First-principles data

rVV10 gives Pt$_{5}$Se$_{6}$Te$_{4}$ (P3m1) (uniaxial strain ∥ [11-20]: +1.5%) a density of states within about 0.4 eV of the Fermi energy of 0.369 states/eV per atom, an energy difference ΔE with respect to the unstrained lattice of 1.706 meV/atom and a uniaxial stress (tension positive) of 1.565 GPa.
DFT (r2SCAN) predicts that Ti$_{3}$CoRh$_{2}$ (P4/mmm) (remark: doubtful: the run may have ended in a false, metastable or unconverged electronic or spin state) has a density of states within about 0.4 eV of the Fermi energy of 0.864 states/eV per atom, a spin polarization P close to the Fermi level of 14.22 % and a maximum local spin moment of 1.486 μ_B.